We ran PBEsol+U on rhombohedral Ag2 Mn1 O6 Se1 (space group R3, No. 146) (spins up-up-down) and found that its max. atomic spin moment ms is 2.605 μ_B and its energy relative to the ferromagnetically initialized state is 1.274 meV per Mn atom.
When trigonal Cr1 Cs1 O6 S1 (space group P312, No. 149) (spins 120° spiral) is calculated with DFT (LDA), the max. atomic spin moment ms is 0.835 μ_B and the relative energy (ferromagnetic start = 0) is -7.735 meV per Cr atom.
When tetragonal Eu1 Ge3 Pd1 (space group I4mm, No. 107) is calculated with LDA (VWN), the max. atomic spin moment ms is 6.685 μ_B.
We ran DFT-r2SCAN on rhombohedral Co1 Cr1 O6 Y2 (space group R-3, No. 148) and found that its max. atomic spin moment ms is 2.332 μ_B.